Calculated properties

zirconium tin selenide (Zr$_3$SnSe$_8$) (R-3m) / rev-vdW-DF2 (remark: doubtful: it includes the strain energy of another functional's geometry) / formation energy -1.06 eV per atom
PbCdSTe (R3m) / BEEF-vdW / formation energy -0.45 eV per atom
In$_3$NP$_2$ (Imm2) / DFT (PBEsol) / formation energy -0.07 eV per atom
LaRu2Zn2C (P4/mmm) / hybrid DFT (HSE06) (remark: without LO-TO splitting) / highest zone-center phonon 451 cm⁻¹
intermetallic MgZr$_2$Rh$_3$ (P4/mmm) / WC / theoretical band gap 0.00 eV
Cd$_2$GeSiSb$_4$ (I-4), at 3 GPa / HISS / volume 28.9 Å³ per atom
LaRu2Sb2 (I4/mmm) / PET-OMat-S (machine-learned potential) / volume 22.3 Å³ per atom
Ga5Al3As8 (R3m) / r2SCAN+rVV10 (remark: doubtful: it includes the strain energy of another functional's geometry) / formation energy -0.50 eV per atom
TaVSi$_2$Sb$_2$ (P4mm) / HISS / density of states within about 0.4 eV of the Fermi level 0.134 states/eV per atom
B1 InN / hybrid DFT (HSE06) / theoretical band gap 0.94 eV; vs lab value: InN (phase not stated): band gap = 0.7 eV (approximate, revised value)
intermetallic ScZrCu$_6$ (P4/mmm) / DFT (PBEsol) / theoretical band gap 0.00 eV
Sc2Zr2SiGe3As4 (Fmm2) / DFT (LDA) / theoretical band gap 0.00 eV
cadmium mercury zinc sulfide (CdHg$_2$ZnS$_4$) (I-42m) / PBEsol0+SOC (remark: without LO-TO splitting) / highest zone-center phonon 310 cm⁻¹
AcZn$_2$PAsN$_3$ (Cm) / EV93 / electron effective mass 0.29 electron masses
In$_4$NSb$_3$ (Pmm2) / r2SCAN+D3(BJ)-ATM / volume 28.7 Å³ per atom
V6IrNi (Pm-3) / DFT (PBEsol) (remark: doubtful: two programs disagree under PBEsol; without LO-TO splitting) / highest zone-center phonon 330 cm⁻¹
intermetallic Nb$_5$Ta$_2$ (R-3m) / TM / volume 17.9 Å³ per atom
InAl$_4$As$_2$Sb$_3$ (Cm), +1% uniaxial strain along [010] / DFT (r2SCAN) (remark: without LO-TO splitting) / highest zone-center phonon 341 cm⁻¹
barium strontium calcium oxide (BaSr$_2$CaO$_4$) (Cmmm), -2.4% biaxial strain in the (001) plane / MS2 / theoretical band gap 2.99 eV
InAl2N3 (P-3m1) / rev-vdW-DF2 / volume 9.8 Å³ per atom
scandium aluminum nitride (Sc$_2$AlN$_3$) (Immm) / hybrid DFT (HSE06) / theoretical smallest direct gap 2.882 eV
Cu2Ga2Se3Te (C2) / SCAN (remark: doubtful: it includes the strain energy of another functional's geometry) / formation energy -0.44 eV per atom
MgHgBeS3 (Imm2), -3% biaxial strain in the (001) plane / DFT (r2SCAN) / lowest optical phonon at the zone centre (negative if imaginary) 26.19 cm⁻¹
lithium tantalum oxide (Li$_7$TaO$_6$) (R3), -1.2% uniaxial strain along [0001] / DFT (PBEsol) / theoretical band gap 4.46 eV